Relaxed structures from a DFT study of interstitial H near the interface of SiO2 on Si(001)

They can include metastable forms and reference structures, such as a clean host or a free molecule. Learned potentials proposed many of the starting structures, and made any amorphous part.

A periodic cell (H7O86Si166, charge +1), relaxed in HSE06:
259
Lattice="12.1738 0 0 0 12.1738 0 -0.3008 0.1299 29.8115" pbc="T T T"
O 0.975 8.324 0.028
O 5.984 6.078 0.124
Si 9.373 11.256 0.13
O 3.823 1.371 0.247
Si 2.467 8.949 0.422
O 10.435 10.107 0.511
Si 2.271 0.917 0.563
Si 4.495 5.556 0.645
Si 5.301 1.908 0.718
Si 7.469 6.623 0.688
Si 11.733 7.68 0.652
Si 7.132 10.567 0.651
Si 11.913 3.906 0.761
Si 9.567 3.291 0.92
O 9.872 0.324 1.017
Si 2.33 10.977 1.701
Si 3.526 7.338 1.836
Si 6.122 0.072 1.946
Si 10.918 9.432 1.944
Si 1.123 2.43 1.967
Si 12.107 5.87 2.001
Si 7.212 8.591 1.95
Si 4.829 3.735 2.073
Si 8.421 4.973 2.054
Si 9.664 1.397 2.234
Si 0.525 10.412 3.182
Si 4.181 11.554 3.159
Si 2.928 3.14 3.322
Si 1.773 6.638 3.27
Si 5.332 8.008 3.251
Si 9.047 9.089 3.346
Si 7.811 0.685 3.45
Si 6.647 4.283 3.417
Si 10.255 5.556 3.401
Si 11.588 1.776 3.459
Si 3.552 1.218 4.565
Si 5.996 6.177 4.647
Si 1.133 8.544 4.552
Si 4.756 9.8 4.639
Si 10.882 3.675 4.696
Si 2.371 4.914 4.729
Si 8.447 10.957 4.679
Si -0.044 12.105 4.733
Si 7.208 2.481 4.794
Si 9.657 7.341 4.773
Si 1.786 0.607 6.018
Si 5.335 1.831 6.021
Si 0.525 4.302 6.047
Si 4.207 5.526 6.042
Si 11.529 7.968 6.024
Si 2.934 9.152 5.978
Si 6.598 10.364 6.016
Si 9.07 3.07 6.079
Si 7.803 6.731 6.063
Si 10.264 11.552 6.052
Si 9.671 1.226 7.395
Si 1.146 2.451 7.365
Si 4.779 3.672 7.379
Si 8.431 4.898 7.412
Si -0.07 6.13 7.388
Si 3.57 7.349 7.378
Si 7.206 8.555 7.409
Si 10.881 9.752 7.419
Si 2.36 10.963 7.378
Si 5.988 12.192 7.376
Si 7.824 0.636 8.727
Si 11.496 1.853 8.736
Si 2.958 3.073 8.733
Si 10.272 5.518 8.742
Si 1.755 6.72 8.742
Si 4.173 11.57 8.741
Si 6.601 4.264 8.753
Si 5.39 7.934 8.764
Si 9.042 9.141 8.767
Si 0.532 10.393 8.752
Si -0.075 0.05 10.109
Si 3.561 1.241 10.083
Si 7.232 2.451 10.108
Si 10.897 3.687 10.093
Si 2.371 4.893 10.101
Si 5.988 6.086 10.121
Si 9.635 7.3 10.123
Si 1.121 8.544 10.079
Si 4.786 9.764 10.106
Si 8.436 10.996 10.09
Si 5.389 1.835 11.438
Si 11.475 7.925 11.44
Si 2.946 9.134 11.424
Si 6.61 10.396 11.447
Si 10.257 11.626 11.444
Si 1.745 0.658 11.47
Si 9.063 3.098 11.452
Si 0.565 4.268 11.456
Si 4.171 5.484 11.504
Si 7.815 6.669 11.494
Si 10.826 9.763 12.749
Si 2.331 10.954 12.75
Si 9.678 1.296 12.809
Si 4.806 3.629 12.836
Si -0.048 6.094 12.782
Si 3.53 7.341 12.825
Si 7.192 8.547 12.761
Si 5.998 12.216 12.823
Si 1.181 2.478 12.879
Si 8.446 4.856 12.903
Si 5.377 7.964 14.126
Si 8.985 9.198 14.1
Si 0.494 10.332 14.066
Si 4.132 11.544 14.12
Si 7.829 0.751 14.151
Si 11.491 1.902 14.199
Si 10.353 5.505 14.171
Si 1.732 6.679 14.205
Si 3.049 2.997 14.268
Si 6.582 4.207 14.26
Si 5.998 6.161 15.447
Si 9.712 7.4 15.412
Si 8.373 11.066 15.415
Si -0.109 12.152 15.408
Si 1.019 8.516 15.508
Si 4.818 9.767 15.526
Si 3.589 1.09 15.618
Si 10.916 3.71 15.625
Si 2.474 4.88 15.566
Si 7.152 2.39 15.744
Si 7.944 6.594 16.639
Si 2.809 9.395 16.675
Si 10.276 11.43 16.712
Si 1.765 0.107 16.794
Si 6.453 10.945 16.766
Si 8.887 3.562 16.884
Si 0.674 4.306 16.919
Si 4.298 5.579 16.927
Si 11.236 8.454 16.864
Si 5.533 1.047 16.99
O 8.292 5.073 17.12
O 10.74 9.95 17.238
O 2.304 10.799 17.302
O 0.415 5.754 17.616
H 4.766 4.406 17.723
H 10.033 0.133 17.887
O 7.824 7.627 17.898
O 1.281 0.734 18.212
O 1.055 3.312 18.154
O 3.011 8.439 18.232
O 6.896 10.176 18.159
O 9.232 3.124 18.424
O 11.378 7.841 18.37
Si 4.216 7.213 18.647
Si 11.719 6.343 18.838
Si 7.034 8.698 18.796
O 5.513 8.125 18.906
Si 1.59 2.076 19.04
O 10.38 5.481 19.008
H 2.424 8.703 18.96
Si 4.61 1.333 19.202
O 3.201 2.176 19.231
Si 9.673 4.156 19.601
O 4.32 12.011 19.811
O 3.76 6.628 20.078
O 5.634 2.109 20.183
O 0.447 6.378 20.159
O 7.817 8.83 20.193
O 0.786 1.973 20.438
O 8.411 4.647 20.449
O 10.77 3.41 20.48
H 2.137 11.018 20.613
O 6.089 5.742 20.814
O 10.592 0.872 21.139
O 8 1.453 21.09
O 8.728 11.139 21.146
Si 3.47 11.416 21.078
Si 11.539 2.195 21.179
Si 4.703 6.347 21.391
Si 6.552 2.018 21.512
Si 7.276 4.922 21.539
Si 8.112 9.698 21.53
Si 0.531 6.975 21.648
O 1.709 8.094 21.624
Si 9.118 0.438 21.666
O 4.18 10.121 21.729
O 11.299 7.649 22.041
O 6.722 3.511 22.101
O 3.341 0.382 22.213
O 5.02 7.714 22.169
O 4.008 5.235 22.317
H 1.716 8.741 22.33
O 6.705 9.818 22.299
O 9.171 9.007 22.51
O 5.855 1.076 22.637
O 0.84 5.733 22.622
Si 5.226 9.257 22.598
O 11.785 2.66 22.705
O 7.771 5.814 22.792
Si 4.338 1.148 23.227
O 3.904 2.692 23.186
O 9.966 4.562 23.2
Si 10.369 8.222 23.221
O 9.048 0.539 23.278
Si 3.886 4.239 23.587
Si 11.013 3.514 23.843
Si 8.955 5.628 23.878
O 9.735 7.021 24.1
Si 1.097 5.333 24.161
O 11.285 9.132 24.207
O 4.984 9.406 24.194
O 2.466 4.517 24.282
O 11.316 0.24 24.469
Si 9.868 0.937 24.604
O 4.245 0.451 24.688
O -0.079 4.356 24.696
O 5.056 4.524 24.669
O 10.13 2.523 24.753
O 1.168 6.695 25.006
O 1.707 11.982 24.974
O 4.805 7.049 25.155
O 8.413 5.093 25.288
Si 5.436 8.502 25.47
O 7.058 8.503 25.616
Si 0.232 12.149 25.619
Si 11.18 9.363 25.824
Si 3.093 12.275 25.775
O 9.087 0.451 25.905
Si 4.958 5.61 25.866
O 9.591 9.405 26.078
O -0.242 10.733 26.283
Si 1.134 7.375 26.473
O 2.264 8.53 26.509
O 0.33 1.297 26.586
O 11.873 8.122 26.615
Si 8.082 9.264 26.625
O 2.916 1.392 26.74
O 6.297 5.739 26.741
O 3.317 11.005 26.738
Si 7.762 5.066 26.761
O 3.696 5.215 26.769
O 7.482 10.756 26.816
O 4.815 8.979 26.887
O 7.459 3.552 27.209
Si 8.301 12.098 27.195
Si 3.324 9.483 27.272
Si 1.568 1.92 27.476
O 1.759 3.54 27.628
O 1.403 6.193 27.56
O 7.297 1.038 27.766
Si 2.492 4.995 27.813
O 8.735 5.876 27.773
O 8.185 8.469 28.023
Si 7.295 2.512 28.425
O 9.336 11.72 28.374
Si 8.745 7.154 28.802
O 1.288 1.208 28.902
O 3.014 9.385 28.855
H -0.163 4.268 29.163
H 6.043 10.482 29.22
O 5.902 2.583 29.26
O 3.169 5.172 29.273
O 10.269 7.425 29.343
O 8.562 2.813 29.371

A periodic cell (H7O86Si166, net moment 1 μB), relaxed in HSE06:
259
Lattice="12.1738 0 0 0 12.1738 0 -0.3008 0.1299 29.8115" pbc="T T T"
O 0.971 8.327 0.03
O 5.976 6.077 0.124
Si 9.363 11.26 0.128
O 3.812 1.374 0.244
Si 2.462 8.956 0.419
O 10.418 10.102 0.499
Si 2.259 0.922 0.557
Si 4.488 5.557 0.648
Si 7.12 10.568 0.642
Si 5.29 1.912 0.712
Si 7.462 6.622 0.688
Si 11.732 7.681 0.654
Si 11.899 3.907 0.757
Si 9.555 3.287 0.918
O 9.867 0.313 1.033
Si 2.315 10.982 1.696
Si 3.515 7.34 1.832
Si 6.107 0.072 1.938
Si 7.197 8.591 1.944
Si 10.904 9.434 1.935
Si 1.107 2.43 1.964
Si 12.096 5.868 2
Si 4.816 3.734 2.072
Si 8.406 4.968 2.05
Si 9.65 1.397 2.238
Si 5.317 8.008 3.246
Si 0.509 10.414 3.174
Si 4.164 11.556 3.153
Si 2.912 3.139 3.319
Si 1.761 6.637 3.266
Si 9.033 9.088 3.337
Si 7.792 0.684 3.446
Si 6.632 4.28 3.416
Si 10.239 5.551 3.395
Si 11.574 1.777 3.459
Si 1.111 8.542 4.543
Si 3.532 1.216 4.561
Si 5.976 6.174 4.641
Si 4.734 9.799 4.63
Si 10.861 3.671 4.695
Si 2.352 4.911 4.726
Si 8.426 10.953 4.671
Si 12.11 12.101 4.728
Si 7.186 2.477 4.792
Si 9.634 7.335 4.762
Si 1.765 0.603 6.014
Si 5.313 1.828 6.019
Si 0.504 4.298 6.043
Si 4.187 5.522 6.038
Si 11.505 7.96 6.012
Si 2.913 9.147 5.969
Si 6.574 10.362 6.005
Si 10.243 11.546 6.044
Si 9.046 3.062 6.076
Si 7.781 6.728 6.055
Si 9.644 1.215 7.39
Si 1.119 2.445 7.36
Si 4.753 3.667 7.377
Si 8.404 4.892 7.403
Si 12.076 6.125 7.383
Si 3.544 7.344 7.372
Si 7.173 8.551 7.396
Si 10.85 9.738 7.405
Si 2.336 10.955 7.37
Si 5.965 12.186 7.37
Si 7.8 0.621 8.727
Si 11.467 1.845 8.729
Si 2.93 3.066 8.729
Si 6.577 4.258 8.746
Si 10.241 5.513 8.733
Si 1.728 6.713 8.734
Si 0.502 10.374 8.731
Si 4.151 11.561 8.731
Si 5.362 7.926 8.758
Si 9.006 9.136 8.751
Si 3.533 1.228 10.07
Si 7.21 2.444 10.097
Si 10.862 3.681 10.085
Si 2.338 4.885 10.096
Si 5.955 6.076 10.117
Si 9.585 7.297 10.105
Si 1.091 8.535 10.07
Si 4.758 9.755 10.1
Si 8.402 10.977 10.095
Si 12.061 12.199 10.082
Si 1.707 0.619 11.434
Si 5.368 1.823 11.417
Si 0.527 4.262 11.448
Si 11.423 7.927 11.406
Si 2.919 9.124 11.414
Si 10.23 11.615 11.437
Si 9.032 3.096 11.453
Si 4.137 5.473 11.499
Si 7.776 6.66 11.494
Si 6.576 10.37 11.459
Si -0.12 6.101 12.746
Si 10.805 9.755 12.742
Si 2.305 10.941 12.745
Si 9.657 1.29 12.799
Si 1.133 2.432 12.827
Si 4.774 3.608 12.817
Si 3.494 7.332 12.816
Si 7.138 8.513 12.788
Si 5.971 12.21 12.809
Si 8.395 4.85 12.911
Si 7.804 0.751 14.132
Si 1.657 6.7 14.147
Si 8.958 9.188 14.083
Si 0.477 10.303 14.071
Si 4.119 11.529 14.107
Si 11.471 1.885 14.194
Si 3.001 2.921 14.193
Si 10.305 5.508 14.173
Si 5.313 7.939 14.172
Si 6.525 4.193 14.272
Si 2.308 4.803 15.333
Si 9.683 7.413 15.419
Si 8.361 11.066 15.384
Si -0.116 12.134 15.403
Si 5.904 6.112 15.497
Si 1.043 8.517 15.53
Si 4.765 9.771 15.532
Si 3.56 1.064 15.607
Si 10.892 3.703 15.612
Si 7.122 2.378 15.737
Si 7.893 6.604 16.62
Si 6.449 10.931 16.732
Si 10.261 11.415 16.694
Si 2.837 9.309 16.796
Si 1.759 12.229 16.8
Si 8.862 3.562 16.864
Si 0.667 4.303 16.875
Si 11.244 8.447 16.851
Si 5.512 1.026 16.974
O 8.306 5.088 17.07
O 10.716 9.936 17.225
O 2.298 10.766 17.299
H 3.679 4.625 17.486
Si 4.838 5.556 17.507
O 0.433 5.735 17.606
H 10.007 0.121 17.865
O 7.691 7.598 17.904
O 1.089 3.287 18.077
O 3.122 8.364 18.117
O 6.972 10.204 18.12
O 1.277 0.712 18.21
H 5.9 4.851 18.273
O 9.183 3.131 18.413
O 11.366 7.821 18.351
Si 11.72 6.327 18.817
Si 4.263 7.42 18.79
Si 7.064 8.755 18.835
O 10.367 5.47 18.944
Si 1.596 2.071 19.005
Si 4.609 1.312 19.198
O 3.203 2.162 19.221
O 5.541 8.34 19.177
Si 9.649 4.172 19.573
O 4.325 12.002 19.825
O 5.638 2.102 20.17
O 0.386 6.319 20.174
O 3.738 6.854 20.246
O 7.966 8.88 20.164
O 0.78 2.025 20.402
O 8.4 4.69 20.43
O 10.741 3.433 20.467
H 2.144 10.997 20.645
O 6.083 5.799 20.843
O 10.607 0.908 21.14
O 8.013 1.492 21.092
H 2.416 7.941 21.113
O 8.761 11.182 21.149
Si 3.474 11.398 21.094
Si 11.543 2.237 21.159
Si 6.555 2.04 21.499
Si 7.273 4.954 21.531
Si 4.728 6.417 21.472
Si 8.174 9.729 21.525
Si 0.527 6.963 21.645
Si 9.134 0.479 21.665
O 1.665 8.098 21.695
O 4.226 10.132 21.76
O 6.71 3.54 22.076
O 11.306 7.642 22.065
O 3.36 0.389 22.216
O 4.02 5.266 22.345
O 5.09 7.727 22.322
O 6.754 9.831 22.273
O 9.216 9.06 22.536
O 5.87 1.105 22.64
O 0.829 5.716 22.63
Si 5.279 9.297 22.637
O 11.796 2.697 22.688
O 7.782 5.826 22.794
Si 4.35 1.163 23.223
O 3.917 2.711 23.198
O 9.98 4.589 23.212
Si 10.396 8.241 23.238
O 9.055 0.575 23.278
Si 3.895 4.257 23.601
Si 11.029 3.536 23.84
Si 8.963 5.653 23.881
O 9.729 7.05 24.115
Si 1.103 5.34 24.165
O 11.298 9.144 24.238
O 5.068 9.483 24.24
O 2.475 4.529 24.3
O 11.321 0.249 24.471
Si 9.879 0.958 24.602
O 4.26 0.475 24.693
O -0.065 4.356 24.713
O 5.063 4.552 24.686
O 10.149 2.541 24.752
O 1.166 6.694 25.024
O 1.719 12.008 24.971
O 4.815 7.091 25.179
O 8.411 5.11 25.289
Si 5.468 8.535 25.494
Si 0.244 12.165 25.613
O 7.09 8.496 25.654
Si 3.105 0.116 25.77
Si 11.204 9.381 25.845
O 9.094 0.474 25.906
Si 4.96 5.645 25.875
O 9.618 9.425 26.126
O -0.221 10.756 26.298
Si 1.149 7.385 26.479
O 2.293 8.526 26.518
O 0.336 1.317 26.578
O 11.899 8.146 26.645
O 2.926 1.4 26.748
Si 8.105 9.277 26.651
O 3.321 11.017 26.735
Si 7.761 5.085 26.759
O 3.7 5.247 26.78
O 6.298 5.76 26.756
O 7.495 10.768 26.82
O 4.84 9.008 26.914
O 7.457 3.571 27.213
Si 8.304 12.117 27.189
Si 3.338 9.496 27.274
Si 1.573 1.932 27.47
O 1.764 3.552 27.625
O 1.406 6.207 27.578
O 7.286 1.052 27.75
Si 2.493 5.008 27.814
O 8.736 5.893 27.773
O 8.193 8.495 28.058
Si 7.285 2.521 28.418
O 9.331 11.751 28.38
Si 8.744 7.161 28.811
O 1.279 1.222 28.896
O 3.013 9.404 28.859
H -0.176 4.268 29.158
H 6.034 10.484 29.211
O 5.892 2.588 29.255
O 3.165 5.166 29.279
O 10.27 7.419 29.348
O 8.552 2.803 29.37

A periodic cell (H7O86Si166, charge -1), relaxed in HSE06:
259
Lattice="12.1738 0 0 0 12.1738 0 -0.3008 0.1299 29.8115" pbc="T T T"
O 0.969 8.33 0.034
O 5.978 6.079 0.131
Si 9.37 11.263 0.133
O 3.821 1.378 0.25
Si 2.464 8.951 0.423
O 10.434 10.117 0.512
Si 2.269 0.922 0.569
Si 5.3 1.915 0.722
Si 4.489 5.558 0.655
Si 7.464 6.623 0.698
Si 11.727 7.686 0.66
Si 7.129 10.571 0.656
Si 11.908 3.913 0.768
Si 9.563 3.296 0.931
O 9.866 0.331 1.022
Si 2.329 10.981 1.705
Si 3.521 7.343 1.841
Si 10.914 9.442 1.948
Si 6.119 0.077 1.951
Si 1.119 2.435 1.972
Si 12.102 5.876 2.008
Si 7.208 8.594 1.955
Si 4.826 3.738 2.081
Si 8.415 4.976 2.064
Si 9.661 1.402 2.244
Si 0.522 10.418 3.187
Si 4.176 11.56 3.166
Si 2.923 3.145 3.329
Si 1.768 6.645 3.277
Si 5.326 8.013 3.257
Si 9.043 9.097 3.35
Si 6.641 4.287 3.428
Si 10.25 5.563 3.408
Si 7.806 0.69 3.458
Si 11.585 1.782 3.466
Si 3.544 1.223 4.573
Si 1.127 8.55 4.56
Si 4.75 9.805 4.646
Si 10.876 3.681 4.704
Si 2.366 4.92 4.735
Si 5.99 6.183 4.655
Si 8.44 10.962 4.687
Si -0.049 12.111 4.74
Si 7.201 2.485 4.804
Si 9.652 7.349 4.779
Si 1.779 0.614 6.029
Si 5.326 1.838 6.03
Si 11.523 7.975 6.033
Si 2.928 9.158 5.988
Si 6.591 10.371 6.024
Si 9.063 3.078 6.086
Si 0.52 4.309 6.054
Si 4.2 5.534 6.051
Si 7.797 6.741 6.068
Si 10.259 11.558 6.058
Si 9.664 1.232 7.4
Si 1.138 2.459 7.375
Si 4.771 3.68 7.39
Si 8.425 4.909 7.417
Si -0.075 6.136 7.398
Si 3.562 7.355 7.39
Si 7.196 8.561 7.418
Si 10.876 9.758 7.427
Si 2.352 10.97 7.39
Si 5.976 12.199 7.384
Si 7.813 0.647 8.73
Si 11.486 1.859 8.743
Si 2.95 3.084 8.746
Si 10.267 5.523 8.749
Si 6.595 4.281 8.759
Si 1.747 6.727 8.757
Si 5.38 7.942 8.777
Si 9.035 9.147 8.771
Si 0.525 10.398 8.764
Si 4.165 11.577 8.754
Si -0.082 0.059 10.117
Si 3.553 1.251 10.094
Si 7.228 2.468 10.109
Si 10.887 3.691 10.105
Si 2.364 4.9 10.12
Si 5.972 6.094 10.138
Si 9.628 7.305 10.127
Si 1.117 8.552 10.096
Si 4.772 9.769 10.121
Si 8.423 11.004 10.087
Si 5.387 1.861 11.436
Si 11.465 7.928 11.447
Si 10.241 11.632 11.44
Si 1.737 0.662 11.482
Si 9.053 3.104 11.468
Si 0.553 4.27 11.47
Si 4.154 5.503 11.533
Si 7.808 6.68 11.497
Si 2.938 9.139 11.45
Si 6.605 10.403 11.45
Si 10.816 9.776 12.745
Si 5.994 0.065 12.803
Si 9.674 1.295 12.819
Si -0.046 6.101 12.79
Si 7.175 8.549 12.766
Si 2.324 10.967 12.77
Si 1.178 2.481 12.895
Si 4.786 3.636 12.854
Si 8.421 4.865 12.914
Si 3.516 7.354 12.87
Si 8.976 9.204 14.093
Si 0.471 10.331 14.071
Si 4.154 11.573 14.103
Si 7.818 0.753 14.152
Si 11.491 1.886 14.215
Si 10.337 5.515 14.162
Si 1.7 6.705 14.243
Si 5.372 8.001 14.155
Si 3.033 3.008 14.301
Si 6.551 4.239 14.284
Si 9.69 7.403 15.409
Si 8.369 11.07 15.421
Si -0.084 12.141 15.432
Si 5.932 6.18 15.485
Si 1.019 8.561 15.523
Si 4.771 9.816 15.506
Si 3.578 1.078 15.621
Si 10.903 3.713 15.607
Si 2.484 4.909 15.585
Si 7.129 2.396 15.737
H 3.451 7.609 16.201
Si 7.909 6.594 16.621
Si 6.432 10.924 16.739
Si 10.282 11.42 16.707
Si 11.238 8.453 16.842
Si 2.91 9.103 16.753
Si 1.827 12.13 16.807
Si 8.872 3.564 16.861
Si 0.677 4.266 16.891
Si 5.531 1.034 16.981
Si 4.231 5.682 17.004
O 8.287 5.074 17.103
O 10.699 9.933 17.248
O 2.366 10.669 17.205
H 4.722 4.414 17.667
O 0.408 5.675 17.654
H 10.028 0.128 17.877
O 7.822 7.625 17.883
O 1.03 3.19 18.069
O 6.853 10.143 18.139
O 1.352 0.611 18.232
O 11.362 7.804 18.336
O 3.07 8.511 18.324
O 9.21 3.116 18.404
Si 4.118 7.333 18.705
Si 11.702 6.32 18.831
Si 7.013 8.673 18.797
Si 1.595 1.999 18.995
O 10.343 5.479 19.003
O 5.548 8.052 19.029
Si 4.609 1.325 19.193
O 3.196 2.162 19.232
Si 9.657 4.144 19.579
O 4.338 12.012 19.827
O 5.625 2.11 20.191
O 0.387 6.328 20.18
O 3.715 6.714 20.188
O 7.853 8.835 20.172
O 0.773 1.943 20.396
O 10.759 3.394 20.456
O 8.403 4.606 20.46
H 2.144 10.98 20.61
O 6.085 5.719 20.823
O 10.586 0.864 21.137
O 7.995 1.452 21.099
Si 11.539 2.183 21.143
H 2.402 7.963 21.067
O 8.726 11.138 21.138
Si 3.473 11.375 21.063
Si 4.718 6.351 21.412
Si 6.542 2.01 21.512
Si 7.269 4.901 21.54
Si 8.13 9.685 21.511
Si 9.113 0.431 21.657
Si 0.546 6.949 21.651
O 1.705 8.063 21.722
O 4.227 10.099 21.714
O 6.716 3.496 22.124
O 11.333 7.635 22.085
O 3.348 0.336 22.222
O 5.073 7.684 22.244
O 4.035 5.222 22.343
O 6.74 9.793 22.315
O 9.204 9.013 22.494
O 5.856 1.065 22.646
O 0.829 5.689 22.629
Si 5.253 9.245 22.602
O 11.786 2.651 22.676
O 7.776 5.795 22.794
Si 4.335 1.121 23.219
O 3.899 2.669 23.205
O 9.989 4.574 23.207
Si 10.385 8.226 23.226
O 9.046 0.517 23.275
Si 3.896 4.22 23.596
Si 11.026 3.502 23.82
Si 8.964 5.633 23.873
O 9.723 7.034 24.107
Si 1.102 5.305 24.16
O 11.262 9.146 24.237
O 5.013 9.419 24.206
O 2.482 4.51 24.303
O 11.31 0.23 24.484
Si 9.863 0.931 24.593
O 4.247 0.441 24.697
O 10.127 2.515 24.727
O -0.06 4.307 24.7
O 5.059 4.502 24.695
O 1.146 6.657 25.028
O 1.702 11.986 24.983
O 4.813 7.046 25.168
O 8.423 5.096 25.29
Si 5.443 8.502 25.471
O 7.065 8.496 25.642
Si 0.229 12.145 25.628
Si 11.181 9.364 25.845
Si 3.093 12.268 25.774
O 9.079 0.461 25.905
Si 4.96 5.606 25.872
O 9.597 9.41 26.136
O -0.239 10.735 26.309
Si 1.13 7.361 26.475
O 2.268 8.509 26.514
O 0.327 1.297 26.595
O 11.878 8.122 26.635
Si 8.079 9.266 26.648
O 3.307 10.997 26.743
O 2.918 1.381 26.75
Si 7.769 5.071 26.758
O 3.701 5.224 26.789
O 6.299 5.732 26.752
O 7.479 10.761 26.829
O 4.817 8.977 26.892
O 7.474 3.556 27.215
Si 8.299 12.104 27.194
Si 3.321 9.472 27.268
Si 1.57 1.915 27.478
O 1.764 3.536 27.636
O 1.401 6.19 27.581
O 7.294 1.044 27.771
Si 2.492 4.994 27.821
O 8.735 5.886 27.776
O 8.165 8.478 28.053
Si 7.296 2.517 28.429
O 9.333 11.735 28.379
Si 8.737 7.156 28.814
O 1.286 1.209 28.908
O 3.01 9.38 28.855
H -0.174 4.276 29.167
H 6.042 10.488 29.224
O 5.9 2.59 29.262
O 3.164 5.165 29.286
O 8.559 2.813 29.382
O 10.262 7.43 29.352
